Calculated properties

r²SCAN+U run on pseudobrookite Fe2TiO5 finished: density = 4.34 g/cm³, energy above competing phases = 28 meV/atom; vs measured: density 4.39 g/cm³ (pseudobrookite)
r²SCAN run on CaRhP (space group P213) finished: density = 4.93 g/cm³, energy above competing phases = -39 meV/atom, cohesive energy = 4.79 eV/atom, states at Fermi level = 0.21 per eV per atom
r²SCAN run on Hf2ZrO (space group Cmmm) finished: density = 11.12 g/cm³, energy above competing phases = 15 meV/atom, cohesive energy = 6.78 eV/atom, states at Fermi level = 0.43 per eV per atom
r²SCAN+rVV10 run on NaLaZr2O6 (space group Imm2) finished: density = 5.45 g/cm³, energy above competing phases = 44 meV/atom, cohesive energy = 6.94 eV/atom
r²SCAN+rVV10 run on SrTeO4 (space group P21/c) finished: density = 5.14 g/cm³, energy above competing phases = -92 meV/atom, cohesive energy = 4.65 eV/atom
r²SCAN+rVV10 run on TaSbO4 (space group Pnna) finished: density = 7.53 g/cm³, energy above competing phases = -37 meV/atom, cohesive energy = 6.22 eV/atom; vs measured: TaSbO4 (stibiotantalite, Pna21): density 7.5 g/cm³
r²SCAN run on K2Mg5In3 (space group I4/mmm) finished: density = 3.12 g/cm³, energy above competing phases = 8 meV/atom, cohesive energy = 1.89 eV/atom, states at Fermi level = 0.31 per eV per atom
r²SCAN+rVV10 run on hexagonal Pd2Ge (space group P-62m) finished: density = 10.63 g/cm³, energy above competing phases = -69 meV/atom, cohesive energy = 4.86 eV/atom, states at Fermi level = 0.21 per eV per atom; vs measured: density 10.69 g/cm³ (Fe2P type, X-ray density)
r²SCAN run on LuTa3O9 (space group P2_1), non-spin-polarized finished: density = 9.06 g/cm³, cohesive energy = 7.42 eV/atom
r²SCAN run on ZrTiInN (space group P6_3mc) finished: density = 7.01 g/cm³, energy above competing phases = 29 meV/atom, cohesive energy = 5.58 eV/atom, states at Fermi level = 0.46 per eV per atom
r²SCAN run on antifluorite Li2O finished: density = 2.08 g/cm³, energy above competing phases = -734 meV/atom, cohesive energy = 3.98 eV/atom; vs measured: density 2 g/cm³ (293 K), cohesive energy 279 kcal/mol (298 K)
r²SCAN run on AlAsO3 (space group Pnma) finished: density = 5.06 g/cm³, energy above competing phases = 248 meV/atom, cohesive energy = 5.03 eV/atom
r²SCAN run on InCr3Re2Se8 (space group R-3m) finished: density = 6.90 g/cm³, energy above competing phases = 396 meV/atom, cohesive energy = 3.71 eV/atom
r²SCAN run on Hf2Cr2C3 (space group C2/m) finished: density = 10.00 g/cm³, energy above competing phases = 55 meV/atom, cohesive energy = 6.67 eV/atom, states at Fermi level = 0.35 per eV per atom
r²SCAN run on NdRhGe3 (space group I4mm) finished: density = 7.95 g/cm³, energy above competing phases = -4 meV/atom, states at Fermi level = 0.29 per eV per atom
r²SCAN run on SrMg2P2 (space group P-3m1) finished: density = 2.83 g/cm³, energy above competing phases = -126 meV/atom, cohesive energy = 3.55 eV/atom
r²SCAN run on CdAlAsSe (space group R3m) finished: density = 4.80 g/cm³, energy above competing phases = 14 meV/atom, cohesive energy = 3.20 eV/atom
r²SCAN+rVV10 run on double perovskite Ba2NiMoO6 (space group Fm-3m) finished: density = 6.77 g/cm³, energy above competing phases = -36 meV/atom, cohesive energy = 5.83 eV/atom
r²SCAN run on Li8Au (space group I4/mmm) finished: density = 2.59 g/cm³, energy above competing phases = 14 meV/atom, cohesive energy = 1.95 eV/atom, states at Fermi level = 0.39 per eV per atom
r²SCAN run on Y2ZnS4 (space group Pnma) finished: density = 3.67 g/cm³, energy above competing phases = 17 meV/atom, cohesive energy = 5.06 eV/atom
r²SCAN run on brannerite-type ThTi2O6 finished: density = 6.06 g/cm³, energy above competing phases = 0 meV/atom, cohesive energy = 7.21 eV/atom; vs measured: density 6.08 g/cm³ (β, brannerite, single crystal, from lattice constants, X-ray)
r²SCAN run on Ni2Ru (space group Immm) finished: density = 10.37 g/cm³, energy above competing phases = 137 meV/atom, cohesive energy = 5.06 eV/atom, states at Fermi level = 1.22 per eV per atom
r²SCAN run on YScAl2C2O2 (space group Cm), no spin finished: density = 4.09 g/cm³, cohesive energy = 6.42 eV/atom
r²SCAN run on Mn3Ru (space group P4/mmm) finished: density = 7.95 g/cm³, energy above competing phases = -90 meV/atom, cohesive energy = 4.15 eV/atom, states at Fermi level = 0.46 per eV per atom
r²SCAN run on Zr9Re4P (space group P6_3/mmc) finished: density = 9.51 g/cm³, energy above competing phases = 20 meV/atom, cohesive energy = 6.46 eV/atom, states at Fermi level = 0.99 per eV per atom
r²SCAN+rVV10 run on SnSbTe3 (space group P21/m) finished: density = 6.40 g/cm³, energy above competing phases = 8 meV/atom, cohesive energy = 2.93 eV/atom, states at Fermi level = 0.47 per eV per atom
r²SCAN+U run on Ni4Nb2O9 (space group P-3c1) finished: density = 5.91 g/cm³, energy above competing phases = 22 meV/atom
r²SCAN run on Mg3WN4 (space group Pmn2_1) finished: density = 5.05 g/cm³, energy above competing phases = -153 meV/atom, cohesive energy = 5.11 eV/atom
r²SCAN+rVV10 run on ordered Hg0.75Zn0.25S (space group P-43m) finished: density = 6.92 g/cm³, energy above competing phases = 42 meV/atom, cohesive energy = 2.41 eV/atom
r²SCAN run on Ti3Ge (space group P6_3/mmc), non-spin-polarized finished: density = 5.64 g/cm³, cohesive energy = 4.92 eV/atom, states at Fermi level = 0.902 per eV per atom
r²SCAN run on alpha-Zn2V2O7 (space group C2/c) finished: density = 3.95 g/cm³, energy above competing phases = -20 meV/atom, cohesive energy = 5.17 eV/atom
r²SCAN run on Nd2NiAl4Ge2 (space group I4/mmm) finished: density = 5.74 g/cm³, energy above competing phases = 18 meV/atom, states at Fermi level = 0.32 per eV per atom